{"compound": "TiNi12In2Ga13", "space_group": "No. 216", "method": "r2SCAN+rVV10", "G-modulus [GPa]": 44, "Young's modulus [GPa]": 119}
{"compound": "ZnGa2GeN4", "space_group": "P-42m", "method": "a fit to the RPA's screening (on r2SCAN's bands)", "range-separation parameter μ [Å⁻¹]": 1.43}
{"compound": "CuAu6Al2", "space_group": "No. 189", "method": "DFT (r2SCAN)", "cell volume per atom [Å³ per atom]": 16.2}
{"compound": "Fe10Ga4Te3", "space_group": "P63/m", "method": "a learned potential, on slabs that it relaxed and DFT didn't", "area-weighted surface energy of the Wulff shape (MLIP-relaxed slabs, no DFT relaxation) [J m-2]": 1.18, "area fraction of the dominant facet family in the Wulff shape (MLIP-relaxed slabs, no DFT relaxation) [%]": 53, "Wulff shape flatness (MLIP-relaxed slabs, no DFT relaxation)": 1, "Wulff shape elongation (MLIP-relaxed slabs, no DFT relaxation)": 1.25, "ECS sphericity from MLFF-relaxed slabs without DFT relaxation": 0.94}
{"compound": "Na4CuAgBi2", "space_group": "No. 12", "method": "r2SCAN+rVV10", "mass per unit volume [g/cm3]": 5.50, "formation energy ΔEcp relative to the most competing phases [meV per atom]": 55, "energy of cohesion [eV per atom]": 2.41}
{"compound": "K2Pb2Te3", "space_group": "No. 199", "method": "r2SCAN+rVV10", "cell volume per atom [Å³ per atom]": 35.4}
{"compound": "Ba10Ga4O", "space_group": "No. 23", "method": "r2SCAN+rVV10", "cell volume per atom [Å³ per atom]": 39.6}
{"compound": "TaW2MoTcO15", "space_group": "R3c", "method": "DFT (r2SCAN)", "mass per unit volume [g/cm3]": 6.13, "formation energy ΔEcp relative to the most competing phases [meV per atom]": 61, "energy of cohesion [eV per atom]": 6.05}